Simulation summary

crystal & space group & system & method & remark & magnetic moment per atom [μ_B/atom] \\
\hline
ZnNi2Sc2 & - & film with its surfaces parallel to the (010) planes, ≈8-Å-thick layer with the outermost Ni substituted by Pt, indices in the ordered crystal's lattice basis & HSE06 & - & 0.08 \\
WCo2Pt & I-4m2 & (100) surface, 7.3 Å film & HSE06 & - & 0.87 \\
InNi2U2 & P4/mbm, tetragonal & - & r2SCAN & - & 0.92 \\
Sn2FeBa3O9 & P-3m1, trigonal & - & MS-PBEl & - & 0.27 \\
Cu4MnTe2Se2 & C2 & - & PBEsol & - & 0.33 \\
NiFeB2(010) & P21/m, monoclinic & t_film = 7.5 Å & r2SCAN & - & 0.36 \\
VSnS2Se2 & P2/m & - & OFR2 & - & 0.15 \\
Heusler SnMnNi2(110) & - & t_film = 4.2 Å & r2SCAN & - & 1.29 \\
caesium nickel bromide (CsNiBr3) & P63/mmc, hexagonal & (11-20) slab, t_film = 7.4 Å & PBEsol & - & 0.40 \\
FeCuCa2O3S & - & film with its surfaces parallel to the (100) planes, roughly 8 Å in thickness, outermost Fe sites occupied by Al & HSE06 & - & 0.31 \\
CrNbHfN3 & C2/m, monoclinic & - & MS1 & not the ground state & 0.39 \\
neptunyl difluoride (NpO2F2) & R-3m, rhombohedral & 2D sheet, 3-layer slab & HSE06+D3(BJ) & - & 0.20 \\
Ni2PdCo2(110) & I4/mmm, tetragonal & t_film = 7.2 Å & r2SCAN & - & 1.18 \\
ScCoCuIn & F-43m & (110) surface, 8.8 Å film & HSE06 & - & 0.37 \\
FeCo3Pt & P21/m & (010) surface, 5.4 Å film & EV93 & - & 1.82 \\
InRuO4(001) & P2/c, monoclinic & t_film = 7.8 Å & r2SCAN & not the ground state & 0.28 \\